Simulation summary

Sr4Pt2Zn3 (space group #12) by r²SCAN => nearest neighbours (Pt–Zn) 2.57 Å, nearest neighbours (Sr–Pt) 3.04 Å
YCu6Si2 (space group #123) by r²SCAN => nearest neighbours (Cu–Si) 2.34 Å, nearest neighbours (Cu–Cu) 2.49 Å, nearest neighbours (Y–Si) 3.07 Å
CaPd4Si12 (space group Im-3) by r²SCAN => nearest neighbours (Si–Si) 2.37 Å, nearest neighbours (Pd–Si) 2.43 Å, nearest neighbours (Ca–Si) 3.24 Å
Sc6BiAs3P2 (space group #12) by r²SCAN => nearest neighbours (Sc–As) 2.65 Å, nearest neighbours (Sc–P) 2.66 Å, nearest neighbours (Sc–Bi) 2.87 Å
ZnNpO4 (space group #65) by r²SCAN => nearest neighbours (Np–O) 1.91 Å, nearest neighbours (Zn–O) 1.97 Å
NaBiCoF6 (space group #163) by r2SCAN+U => nearest neighbours (Co–F) 2.05 Å, nearest neighbours (Na–F) 2.24 Å, nearest neighbours (Bi–F) 2.28 Å
Rb3SeF7 (space group #127) by r²SCAN => nearest neighbours (Se–F) 1.94 Å, nearest neighbours (Rb–F) 2.77 Å
NaZn2GaO4 (space group I-42m) by r²SCAN => nearest neighbours (Ga–O) 1.85 Å, nearest neighbours (Zn–O) 1.99 Å, nearest neighbours (Na–O) 2.23 Å
Pd3V4Te16 (space group #12) by r2SCAN+rVV10 => nearest neighbours (V–Te) 2.58 Å, nearest neighbours (Pd–Te) 2.68 Å
RbMgScTe3 (space group #11) by r2SCAN+rVV10 => nearest neighbours (Mg–Te) 2.71 Å, nearest neighbours (Sc–Te) 2.86 Å, nearest neighbours (Rb–Te) 3.61 Å
BiIn2GaS6 (space group #15) by r2SCAN+rVV10 => nearest neighbours (Ga–S) 2.27 Å, nearest neighbours (In–S) 2.47 Å, nearest neighbours (Bi–S) 2.80 Å
Cs2AgYI6 (space group #225) by r2SCAN+rVV10 => nearest neighbours (Ag–I) 2.98 Å, nearest neighbours (Y–I) 3.00 Å, nearest neighbours (Cs–I) 4.23 Å
Mn2CrO4 (space group #2) by r2SCAN+U => nearest neighbours (Mn–O) 1.90 Å, nearest neighbours (Cr–O) 1.97 Å
La12SnGe4S28 (space group P1) by r²SCAN => nearest neighbours (Ge–S) 2.18 Å, nearest neighbours (Sn–S) 2.57 Å, nearest neighbours (La–S) 2.84 Å
Cs2RbI3 (space group #164) by r2SCAN+rVV10 => nearest neighbours (Rb–I) 3.68 Å, nearest neighbours (Cs–I) 3.82 Å
Na2PrHoSe4 (space group #10) by r2SCAN+rVV10 => nearest neighbours (Ho–Se) 2.86 Å, nearest neighbours (Pr–Se) 2.96 Å, nearest neighbours (Na–Se) 2.97 Å
Na2BeGeTe4 (space group #82) by r2SCAN+rVV10 => nearest neighbours (Be–Te) 2.43 Å, nearest neighbours (Ge–Te) 2.60 Å, nearest neighbours (Na–Te) 3.08 Å
YNbAl (space group #129) by r²SCAN => nearest neighbours (Nb–Al) 2.83 Å, nearest neighbours (Y–Al) 3.01 Å
MgAuAl3 (space group #107) by r²SCAN => nearest neighbours (Au–Al) 2.49 Å, nearest neighbours (Mg–Au) 2.92 Å
Y2CoRu3Si4 (space group #115) by r²SCAN => nearest neighbours (Co–Si) 2.34 Å, nearest neighbours (Ru–Si) 2.34 Å, nearest neighbours (Y–Co) 3.15 Å
CaMgIr (space group P-62m) by r²SCAN => nearest neighbours (Mg–Ir) 2.73 Å, nearest neighbours (Ca–Ir) 2.97 Å
scandium oxysulphide (Sc2O2S) (space group #164) by r²SCAN => nearest neighbours (Sc–O) 2.11 Å, nearest neighbours (Sc–S) 2.72 Å
GdYO3 (space group #62) by r²SCAN => nearest neighbours (Y–O) 2.22 Å, nearest neighbours (Gd–O) 2.25 Å
Eu2(CN2)F2 (space group P-3m1) by r²SCAN => nearest neighbours (C–N) 1.23 Å, nearest neighbours (Eu–F) 2.49 Å
Ba4PtI4 (space group #12) by r2SCAN+rVV10 => nearest neighbours (Ba–Pt) 2.94 Å, nearest neighbours (Ba–I) 3.50 Å
Au8Zn2Al3 (space group #65) by r²SCAN => nearest neighbours (Au–Al) 2.63 Å, nearest neighbours (Au–Zn) 2.65 Å
Fe2NbGe (space group #225) by r²SCAN => nearest neighbours (Fe–Ge) 2.58 Å, nearest neighbours (Fe–Nb) 2.58 Å
ZrNiAl4 (space group #63) by r²SCAN => nearest neighbours (Ni–Al) 2.28 Å, nearest neighbours (Al–Al) 2.58 Å, nearest neighbours (Zr–Al) 2.84 Å
La2Ir3AuSn4 (space group #115) by r²SCAN => nearest neighbours (Ir–Sn) 2.57 Å, nearest neighbours (Au–Sn) 2.70 Å, nearest neighbours (La–Ir) 3.48 Å
Mg4IrPd2 (space group #166) by r²SCAN => nearest neighbours (Mg–Pd) 2.64 Å, nearest neighbours (Mg–Ir) 2.67 Å
Mn2Rh9Ir (space group #123) by r²SCAN => nearest neighbours (Mn–Rh) 2.68 Å, nearest neighbours (Rh–Ir) 2.68 Å, nearest neighbours (Rh–Rh) 2.68 Å
Y3IrAg (space group #69) by r²SCAN => nearest neighbours (Ag–Ag) 2.65 Å, nearest neighbours (Y–Ir) 2.86 Å